First-principles data

Formula	System	Functional	Remark	Formation energy relative to 0.25 perovskite SrTiO3 + 0.75 perovskite SrSnO3 [meV per formula unit]
Sn-doped SrTiO3 perovskite (6 Sn replacing Ti per 8 f.u.)	single SQS, relaxed to zero stress	DFT (PBEsol)	not checked against measurements	30.3